DFT results

HISS predicts that chlorine substituting for oxygen in amorphous gallium zinc oxide with Ga:Zn = 5:1 (averaged across sites) (remark: a learned potential made the glass; not checked against measurements; the sites that gave a value needn't be typical) has a reaction energy of filling the O vacancy (negative if favourable) (from ½Cl2, charge +2 when empty and +1 when filled, Fermi level at the conduction band minimum) of -2.21 eV.

HSE06 predicts that N on O's site in amorphous In-Ga-Zn oxide (In:Ga:Zn = 1:1:2) (mean over sites) (remark: a learned potential made the glass; not checked against measurements, and a related check on crystals missed) has a reaction energy of filling the O vacancy (negative if favourable) (from ½N2, charge +2 when empty and -1 when filled, Fermi level at the conduction band minimum) of -0.18 eV.

DD-PBE0 gives fluorine substituting for oxygen in amorphous gallium zinc oxide with Ga:Zn = 1:1 (3-fold O site, pre-defect bonds to Ga of 1.85/1.86/1.87 Å) (remark: a learned potential made the glass; not checked against measurements; one site in one model) a reaction energy of filling the O vacancy (negative if favourable) (from ½F2, charge 0 when empty and +1 when filled, Fermi level at the conduction band minimum) of -3.19 eV and a reaction energy of filling the O vacancy (negative if favourable) (from ½F2, charge +2 when empty and +1 when filled, Fermi level at the conduction band minimum) of -6.08 eV.

HISS gives F on O's site in amorphous Ga-Zn oxide (Ga:Zn = 1:5) (at an O site originally bonded to Ga at 1.87 Å, Zn at 2.02 Å, Zn at 2.03 Å, Zn at 2.12 Å) (remark: a learned potential made the glass; not checked against measurements; one site in one model; includes a lasting rearrangement of the glass) a reaction energy of filling the O vacancy (negative if favourable) (from ½F2, charge 0 when empty and +1 when filled, Fermi level at the conduction band minimum) of -5.05 eV.

HSE06 gives Cl on O's site in amorphous In-Ga oxide (In:Ga = 1:5) (at an O site originally bonded to Ga at 1.85 Å, Ga at 1.90 Å, Ga at 1.91 Å) (remark: a learned potential made the glass; not checked against measurements; one site in one model; includes a lasting rearrangement of the glass) a reaction energy of filling the O vacancy (negative if favourable) (from ½Cl2, charge 0 when empty and +1 when filled, Fermi level at the conduction band minimum) of -0.87 eV and a reaction energy of filling the O vacancy (negative if favourable) (from ½Cl2, charge +2 when empty and +1 when filled, Fermi level at the conduction band minimum) of -1.41 eV.

DD-PBE0 predicts that chlorine substituting for oxygen in amorphous indium zinc oxide with In:Zn = 2:1 (at the oxygen site bound to zinc at 1.96 and 2.04 Å and to indium at 2.13 and 2.20 Å prior to defect formation) (remark: a learned potential made the glass; not checked against measurements; one site in one model) has a reaction energy of filling the O vacancy (negative if favourable) (from ½Cl2, charge 0 when empty and +1 when filled, Fermi level at the conduction band minimum) of -1.71 eV and a reaction energy of filling the O vacancy (negative if favourable) (from ½Cl2, charge +2 when empty and +1 when filled, Fermi level at the conduction band minimum) of -1.64 eV.

r2SCAN gives Cl on O's site in amorphous In2O3 (at an O site originally bonded to In at 2.09 Å, In at 2.14 Å, In at 2.21 Å, In at 2.27 Å) (remark: a learned potential made the glass; not checked against measurements; one site in one model; a lower form of another sort isn't counted) a reaction energy of filling the O vacancy (negative if favourable) (from ½Cl2, charge +2 when empty and +1 when filled, Fermi level at the conduction band minimum) of -1.15 eV.